Calculated properties

| Crystal | Symmetry | Case | Theory | Remark | Result |
|---|---|---|---|---|---|
| adsorbed copper cluster of 4 atoms on clean GaAs(110) | - | lowest form found, unreacted with the surface | r2SCAN+rVV10 | this method missed its lab check; an atom lies within the surface; includes a change of depth between the clusters; the intact adatom is only metastable; rests on an intact structure that is metastable against reacting with the surface | adatom detachment energy (one atom, final state an isolated adatom) 1.22 eV |
| Ge(C2H5NO2)(OH)(H2O)⁺ (aq) | - | trigonal pyramidal, singlet, ligand bound by 1 carboxyl O, protonated at amine N; ligand, in any protonation state: glycinate | B3LYP-D4/C-PCM with 12 explicit outer waters | - | mean Ge–O_carboxyl distance 2.003 Å; mean Ge–O(hydroxo) distance 1.870 Å; mean bond length ⟨Ge–Ow⟩ 2.027 Å; number of H-bonds donated to outer-shell waters 6; total number of HBs accepted from the outer solvating waters 3 |
| O vacancy with extra NH, near the a-Al2O3/a-SiO2 interface | - | 0.6 Å into the amorphous Al2O3 from interface 1 | HSE06 | one site in one model; a lower structure may be missing; not checked against measurements | dissociation energy into the defect plus a free NH radical (positive if bound), charge +2 conserved 2.06 eV; NH binding energy Eb (free-radical reference, EF at the a-Al2O3 VBM, positive = bound) 2.06 eV |
| bilayer-stepped 4H-SiC(000-1), otherwise H-saturated | - | reaction Si2H6(g) → SiH3* + SiH3* (dissociative adsorption; SiH3 goes to the C atom and SiH3 to the Si atom) at an atom of a step's edge and the lower terrace's nearest (bare Si and bare C), 2.62 nm² cell | r2SCAN+rVV10 | not checked against measurements | reactant adsorption energy (negative if bound) -0.25 eV; reaction energy with the separated reactants as the zero of energy, to the product -2.40 eV |
| bare amorphous HfO2 | - | surface O atom (bonded to 2 Hf, and to Si of the adsorbate; 0.4 Å below the adsorbate-free surface's top heavy atom) beside reacted SiMe3Cl (split into C3H9Si (on O) and Cl (on Hf)), coverage 0.84 per nm² | r2SCAN on r2SCAN+rVV10 geometries | one small patch, and a learned potential made the glass; other products may be lower | ground-state partial charge on O from Bader analysis -1.50 e; QTAIM charge of O in the presence of the core hole, including the hole's charge -0.89 e |
| Si2H6_ad on the Si termination of tetragonal MoSi2(112) already bearing Br adatoms at an areal density of 6.5 nm⁻² | - | 1.24 nm² cell | RPBE//rev-vdW-DF2 | the same calculation in rev-vdW-DF2 missed its lab check on clean surfaces; the surface itself rearranges; the layer has a lower arrangement that the search missed | surface binding energy of the adsorbate, Eb (negative if bound) 0.33 eV; change in adsorption energy relative to the clean surface (positive = weaker binding) 0.12 eV |
| extra C atom at an interstitial site near the amorphous SiO2/amorphous InGaZnO4 interface | - | 1.4 Å into the amorphous InGaZnO4 from interface 2, bonded to 1 Ga + 2 O at charge +2, bonded to 2 O + 1 Zn at charge 0 | HSE06 | one site in one model; the glass itself may hold the carrier; includes a wider rearrangement of the stack; the defect moves or rebonds away from this site; not converged with the cell's size; this method missed its lab check | thermodynamic charge-state transition energy (+2/0) measured from the valence band top of amorphous InGaZnO4 2.27 eV; (+2/0) charge transition level below the CBM of amorphous InGaZnO4 0.35 eV; thermodynamic charge-state transition energy (+2/0) measured from the valence band top of amorphous SiO2 3.43 eV; (+2/0) charge transition level below the CBM of amorphous SiO2 4.04 eV |
| the reactant complex of the gas-phase insertion Ta(CH3)3Cl2 + SiHCl → Ta(SiHClCH3)(CH3)2Cl2 | - | singlet | r2SCAN-D4//ωB97X-D3(BJ) | not checked against measurements | ΔH_298 with respect to the isolated reactants -84.3 kJ mol⁻¹ |
| wurtzite AlN | P63mc | Ca_{Al}-V_{Al} pair, net spin 1 μB at charge +1 and 0 μB at charge 0 | HISS | the same atoms are lower as another defect; such values missed their lab check | structural relaxation energy of the q = +1 state from the atomic positions of the q = 0 state 0.89 eV; SHR in charge state +1, from the geometry of charge state 0 15; effective harmonic phonon energy of the q = +1 potential energy curve in the +1/0 configuration coordinate diagram 52 meV; structural relaxation energy of the q = 0 state from the atomic positions of the q = +1 state 0.94 eV; SHR in charge state 0, from the geometry of charge state +1 15; effective harmonic phonon energy of the q = 0 potential energy curve in the +1/0 configuration coordinate diagram 54 meV |
| TiAl | P4/mmm | L10 structure, in compression along [110], other stresses relaxed | PBEsol | - | true compressive stress at 0.8% compression 1.27 GPa; true compressive stress at 2% compression 3.32 GPa; true compressive stress at 4% compression 7.23 GPa; true compressive stress at 6% compression 11.8 GPa; true compressive stress at 8% compression 16.8 GPa; true compressive stress at 10% compression 22.2 GPa |
| alpha-Al2O3 | - | Si_{Al}-Si_{Al} pair, charge -1, spin 1/2, about C3 symmetry, nucleus: Al with 6 O at 1.84 to 2.01 Å, 4.37 Å from the atom with the most spin, mean of 3 alike | DD-PBE0 on HSE06 geometries | this charge is never the stable one | ²⁷Al quadrupolar coupling constant 3.16 MHz; Voronoi atomic spin population ρ 0.002 electrons |
| zirconium carbide (ZrC) | Fm-3m | B bound to the Zr vacancy, B next to 4 C, host C displaced off the lattice sites, including the vacancy's formation, B taken from α-rhombohedral B, removed Zr referred to the pure element | PBEsol on rescaled r2SCAN geometries | not checked against measurements | dissolution energy neglecting zero-point vibrations 6.08 eV |
| zinc blende AlN with Sr on 4.17% of the cation sites and Ge on 4.17% of the cation sites | - | stress-free, one quasi-random Al44Sr2Ge2N48 cell | PBEsol | not checked against measurements | energy above the wurtzite phase 60.0 meV per formula unit |
| gas-phase ion-pair formation e⁻ + Mo(NMe2) → Mo⁻ + NMe2⁺ (rearranged) + e⁻ | - | - | CCSD(T)//ωB97X-D3(BJ) | not checked against measurements | 0 K thermochemical limit for the reaction 7.27 eV |
| monoclinic ZrO2 | - | La_{Zr}-V_{O} pair, charge 0, spin 1/2, on the O site with 3 Zr at a mean 2.09 Å, about C1 symmetry, nucleus: Zr with 6 O at 2.07 to 2.17 Å, 3.6 Å from the atom with the most spin | r2SCAN on HSE06 geometries | - | Voronoi atomic spin population ρ 0.242 electrons |
| gaseous Si(NMe2)3(OMe) | - | name: tris(dimethylamino)(methoxy)silane | binary-encounter-Bethe (BEB) theory on Hartree-Fock orbitals with an ωB97M-V threshold | this method missed its lab check | maximum total electron-impact ionization cross section 29.7 Å² |
| hexagonal GaN | - | S_{N}-V_{Ga} pair, charge -2, Cs symmetry, atom: the defect's S, with 3 Ga as neighbours | r2SCAN | - | on-site force constant along the stiffest axis (all other atoms fixed) 16.2 eV/Å²; middle eigenvalue of the on-site force-constant matrix with all other atoms held fixed 15.7 eV/Å²; on-site IFC (softest axis, other atoms fixed) 10.1 eV/Å² |
| reaction Ir(CH2CHCHCH2)(Cp)* → Ir(CH2CHCCH2)(Cp)* + H* on Ir(111) precovered with 7.4 O per nm² | - | 1.61 nm² cell | harmonic transition-state theory on optB88-vdW//rev-vdW-DF2 | the same calculation in rev-vdW-DF2 missed its lab check on clean surfaces' barriers; any barrier to entering the layer is left out; may be too fast, as any rise to the separated fragments isn't counted | log10 of the reactive uptake coefficient at 300 °C, excluding site blocking by the layer 0.0 |
| amorphous Ga-Zn oxide (Ga:Zn = 1:2) | - | O atom (bonded to 3 Ga; 2.34 Å from the defect) at an O vacancy holding one H (charge +1; as H on metal; the missing O was bonded to 2 Ga and 1 Zn; nearest metals Ga at 2.1 Å, Zn at 2.3 Å, Ga at 2.4 Å, Ga at 3.0 Å and Zn at 3.2 Å) | LAK on r2SCAN geometries | such values missed their lab check; a learned potential made the glass; includes a lasting rearrangement of the glass | electric quadrupole coupling constant C_Q of the O-17 nucleus 5.23 MHz |
| gaseous SOF2 | - | name: thionyl fluoride | binary-encounter-Bethe (BEB) theory on Hartree-Fock orbitals with an ωB97M-V threshold | this method missed its lab check | maximum total electron-impact ionization cross section 5.48 Å² |
| indium gallium zinc oxide (InGaZnO4) | P2/m | V_{In}-H_{i} pair, with its cations ordered, on the In site with 6 O neighbours at a mean 2.19 Å, net spin 2 μB at charge +2 and 1 μB at charge +1 | HISS | the same atoms are lower as another defect; one vibration describes it poorly; such values missed their lab check | effective harmonic phonon energy of the q = +2 potential energy curve in the +2/+1 configuration coordinate diagram 16 meV; SHR in charge state +1, from the geometry of charge state +2 78; effective harmonic phonon energy of the q = +1 potential energy curve in the +2/+1 configuration coordinate diagram 26 meV; 0 K emission peak width (FWHM) for capture of a CBM electron by the +2 charge state 0.36 eV |
| Ge4SeS3 | P-1 | interstitial Ag, an ordered alloy, with the pure elements as reservoirs | HSE06 | a lower state may be missing; not checked against measurements | formation energy with the Fermi level at midgap 1.22 eV; stable charge state q at midgap EF 1 e; E_form at the VBM (q = +1) 0.40 eV; E_form at the VBM (q = -1) 2.75 eV |
| Nb-Al compound Nb3Al | Pm-3n | unsupported 0.46-nm-thick nanosheet with (100) faces, made, 3 atomic layers, both faces Al/Nb-terminated, 300 K, current along the less conductive in-plane <100> axis | PBEsol on rescaled r2SCAN geometries | not checked against measurements; functionals differ widely on its moments | ballistic Landauer conductance per width 4.63 G₀/nm; Sharvin conductance per unit cross section GSh/A 0.795 ×10¹⁵ S/m²; Sharvin conductance per unit area relative to the bulk value 0.822; (σ/τ)/(σ/τ)_bulk at equal constant τ 1.01; relative contribution of the majority spin channel to the total ballistic conductance 59 % |
| SiH2Cl2* dissociation into SiHCl2* and H* on Si-terminated NiSi2(111) with 8.7 preadsorbed Cl atoms per nm² | - | 1.15 nm² cell | RPBE//rev-vdW-DF2 | the surface itself rearranges; an adsorbed state may be short-lived | reverse activation barrier from the separately adsorbed products 0.98 eV |